First-principles data

compound & symmetry & system & functional & remark & result \\
\hline
zincblende GaSb & - & Ga(Sb)–Ga(Sb) pair, in its lowest form at each charge & HSE06 & the pair may not be bound; a charge isn't stable at this strain; not checked against measurements & shift of the defect formation energy on +1.5% hydrostatic volume change, q = -3, Fermi level pinned at the valence band maximum 58 meV; change in defect formation energy at +2% biaxial strain in the (001) plane, most favorable orientation, charge state -3, Fermi level at the VBM -388 meV \\
non-crystalline In-Ga oxide of metal composition In:Ga = 3:1 & - & Ga atom (bonded to 4 O; 3.74 Å from the defect) at an O vacancy with one H 3.6 Å away (charge -1; as H on metal; the missing O was bonded to 3 In and 1 Ga; the metals nearest to the vacant site are Ga at 1.3 Å, In at 1.7 Å, In at 2.6 Å, In at 2.6 Å and In at 3.7 Å) & r2SCAN & such values missed their lab check; a learned potential made the glass; metals trap two of the electrons, and in HSE06 such forms are almost never as stable as charge +1 & ⁷¹Ga quadrupolar coupling constant C_Q 21.4 MHz; asymmetry parameter of the nuclear quadrupole interaction 0.75 \\
alpha-Al2O3 & R-3c & Cl on O's site next to Hf on Al's site, in its lowest form at each charge & DD-r²SCAN & the pair may not be bound; not checked against measurements & minimum principal component of the elastic dipole tensor, charge state +2, Fermi level at the valence band maximum (positive for expansion) 27.0 eV; elastic dipole tensor, middle principal component, q = +2, E_F at VBM, positive if the defect expands the lattice 34.8 eV; largest principal value of the elastic dipole tensor in charge state +2 with the Fermi level at the VBM (positive for lattice expansion) 46.7 eV \\
non-crystalline In-Zn oxide of metal composition In:Zn = 1:5 & - & O atom (bonded to 1 In and 3 Zn; 4.00 Å from the defect) at interstitial H (charge +1; as a hydroxyl; nearest metals Zn at 2.2 Å, Zn at 2.3 Å, Zn at 2.5 Å, Zn at 2.8 Å and Zn at 2.9 Å) & r2SCAN & such values missed their lab check; a learned potential made the glass & ¹⁷O QCC (C_Q) 3.31 MHz; asymmetry parameter of the nuclear quadrupole interaction 0.75 \\
Ni₂Si & #62 & S bound to the Si vacancy, S next to 9 Ni & r²SCAN+rVV10 on rescaled r²SCAN geometries & not checked against measurements; the small cell strains the interstitial, raising its energy & interstitial S–vacancy binding energy without zero-point correction (positive = attractive) 4.80 eV; trapping energy of interstitial sulfur at the vacancy (positive if trapping is favourable, including r2SCAN zero-point energy) 4.82 eV \\
initially bare Nb(110), after adsorbing 4.3 S per nm² & - & reaction H2S(g) → S(surface) + H2(g), 0.92 nm² cell & rev-vdW-DF2//r²SCAN+rVV10 & r2SCAN+rVV10 missed its lab check & integral reaction energy at this coverage, averaged from zero coverage -3.37 eV \\
WS₂ & - & S primary knock-on atom (PKA), 2H polytype, bonded to 3 W, 150-atom cell at 0 K, at r2SCAN+rVV10's lattice, kicked along [0.7 0.3 -1 0.48], 31° from pointing at a bonded neighbour, on a line that passes 0.8 Å from the S atom 4.4 Å ahead, one trajectory after a recoil of 56.3 eV & r²SCAN molecular dynamics & - & E_pot(t = 39.24 fs) − E_pot(perfect crystal) 17.09 eV; E_pot(t = 58.14 fs) − E_pot(perfect crystal) 32.65 eV; E_pot(t = 89.43 fs) − E_pot(perfect crystal) 40.23 eV; E_pot(t = 133.63 fs) − E_pot(perfect crystal) 39.52 eV; E_pot(t = 197.01 fs) − E_pot(perfect crystal) 32.36 eV; E_pot(t = 293.95 fs) − E_pot(perfect crystal) 34.09 eV \\
surface reaction BOC(CF₃)(CHC(CF₃)(O))(ads) → hfac(ads) + B(ads) on Ir(100) & - & hfac: hexafluoroacetylacetonate & harmonic transition-state theory on rev-vdW-DF2 & this method missed its lab check on barriers & log10(k_1/s⁻¹), forward step, T = 200 °C 1.4; log10(k_1/s⁻¹), forward step, T = 300 °C 3.4; log10(k_1/s⁻¹), forward step, T = 400 °C 4.8; common logarithm of the rate constant of the back reaction in s⁻¹ per site, at 300 °C and unit coverages 3.2 \\
non-crystalline In-Zn oxide of metal composition In:Zn = 2:1 & - & O atom (bonded to 3 In; 1.73 Å from the defect) at interstitial H (charge +1; as a hydroxyl; nearest metals In at 2.6 Å, In at 2.7 Å, In at 3.0 Å, In at 3.1 Å and In at 3.1 Å) & r2SCAN & such values missed their lab check; a learned potential made the glass; includes a lasting rearrangement of the glass & ¹⁷O QCC (C_Q) -2.36 MHz; asymmetry parameter of the nuclear quadrupole interaction 0.85 \\
NaCl & #225 & in tension along [111], other stresses relaxed & PBEsol & the same calculation in r2SCAN missed its lab check; in r2SCAN an instability sets in before the peak & tensile σ_ideal (first true-stress peak) 12.3 GPa \\
gas-phase abstraction Rh(CH3NC(CH3)NCH3)(CO)₂ + H → Rh(CH₃NC(CH₂)NCH₃)(CO)₂ + H₂ & - & Me-amd: N,N'-dimethylacetamidinate & ωB97M-V//ωB97X-D3(BJ) & this method missed its lab check on transition metals' reaction enthalpies & Gibbs free energy of reaction at 400 °C and 1 bar -39.4 kJ mol⁻¹ \\
a-InGaZnO (In:Ga:Zn = 4:1:1) & - & Zn atom (neighbours O at 1.91, 1.97 and 1.99 Å; H at 1.73 Å; nearest metal In at 2.95 Å; 1.73 Å from the defect) at interstitial H (charge -1; as H on metal; nearest metals Zn at 1.7 Å, In at 1.9 Å, In at 3.1 Å, Zn at 3.2 Å and In at 3.2 Å) & HSE06 ΔSCF on r²SCAN geometries & not checked against measurements; a learned potential made the glass; usually not the lowest form at this charge; without the cell's charged background, about 0.2 eV higher per unit of positive charge & Zn 2p core-level binding energy shift relative to the Zn average in the defect-free film -0.28 eV \\